Calculated properties

Task: estimate the MACE-MPA-0 (machine-learned potential) result for antiperovskite Fe3RhN [Pm-3m, #221] (+0.5% biaxial strain in the (001) plane).
Answer: volume 12 Å³ per atom

Task: estimate the SevenNet-l3i5 (machine-learned potential) result for cubic cesium thallium trichloride (CsTlCl3) [Fm-3m, #225].
Answer: volume 37 Å³ per atom